Simulation summary

Crystal & System & Theory & Remark & C 1s XPS binding energy referred to the vacuum level of the surface before adsorption and calibrated to a single measured peak [eV] \\
\hline
amorphous InGaZnO$_4$ bearing 6.9 OH groups per square nanometer & C atom (bonded to 3 H and N; one of 8 alike) of intact adsorbed Hf(NMe2)4, coverage 0.86 per nm² & r²SCAN ΔSCF on r²SCAN+rVV10 geometries & its lab check passed, but had no case like this; one small patch, and a learned potential made the glass; the surface is metastable, as it has a lower form & 290.42 \\